1. Ga4AlN2P3, (11-20) film, about 7 Å thick (on the ordered crystal's own axes): HSE calculated Eg 2.00 eV
2. Fe3Ni2Pt4 (space group No. 12): HSE (remark: doubtful: it includes the strain energy of another functional's geometry) formation energy from the elements -0.46 eV atom⁻¹
3. CoNi3Ti4 (space group No. 38): SevenNet-0 (machine-learned potential) formation energy from the elements -0.44 eV atom⁻¹
4. Cu3Ge2Sc3Si (space group No. 157), Zn-on-Cu substitution (Zn(Cu)), on 1 of 9 sublattice sites: vdW-DF-C09 (remark: doubtful: it includes the strain energy of another functional's geometry) substitution energy 0.07 eV
5. CsZnInP2 (space group C2/m), (010) surface, 6.2 Å film: HSE calculated lowest direct bandgap 0.630 eV
6. VMnNi14 (space group P4/mmm), neutral H interstitial, 32-atom cell: GGA-PBEsol density of states N(E) averaged over approximately EF ± 0.4 eV 1.388 states/eV per atom, degree of spin polarisation around EF -20.95 %, total magnetization of the cell 13.61 Bohr magnetons, maximum atom-resolved spin moment 2.812 Bohr magnetons
7. AsCoNi (space group No. 216): HSE (remark: doubtful: it includes the strain energy of another functional's geometry) formation energy from the elements -0.01 eV atom⁻¹
8. C6MoTi5 (space group No. 12): GGA-PBEsol formation energy from the elements -0.81 eV atom⁻¹
9. Ag3Sb (space group No. 194): MACE-MPA-0 (machine-learned potential) single-crystal elastic constant C44 19.22 GPa, Poisson's ratio (Voigt–Reuss–Hill average) 0.388, polycrystalline longitudinal elastic wave velocity vl 3.228 km/s, speed of sound (shear waves, polycrystal) 1.379 km/s, elastic Debye temperature θD 170.7 K
10. Al5Co2Rh2Ru (space group No. 8), (010)-oriented surface, 8.2-Å-thick slab: optB86b-vdW (remark: doubtful: it includes the strain energy of another functional's geometry) surface energy σ 2.49 J m-2
11. CoNi2Pt (space group No. 99), (110)-oriented surface, 7.4-Å-thick slab: optB88-vdW (remark: doubtful: it includes the strain energy of another functional's geometry) surface energy σ 2.39 J m-2
12. Ge2Mg3 (space group No. 96): r²SCAN V/N 19.6 Å³ per atom